When the germanium-oxygen pair (Ge_{Al}–O_{N}) in wurtzite AlN (charge +1, spin 1/2, about Cs symmetry, nucleus: Ge with 3 N at 1.89 to 1.90 Å, part of the defect and with the most spin) is calculated with HSE06 (remark: this charge is never the stable one), the C_Q(⁷³Ge) is -7.90 MHz, the asymmetry of the EFG tensor is 0.15, the Voronoi spin population of the atom is 0.437 electrons, the s contribution to the site's PAW-sphere spin magnetisation is 0.156 electrons, the PAW-sphere p spin population of the atom is 0.186 electrons and the d-projected spin magnetization within the atom's PAW sphere is 0.001 electrons.
We ran PBEsol on HSE06 geometries on chromium on the germanium site in rutile GeO2 (space group P4_2/mnm) (charge 0, spin 1, about D2h symmetry, nucleus: Ge with 6 O at 1.87 to 1.91 Å, 3.43 Å from the atom with the most spin, mean of 4 alike) and found that its C_Q(⁷³Ge) is 16.0 MHz and its Voronoi spin population of the atom is 0.003 electrons.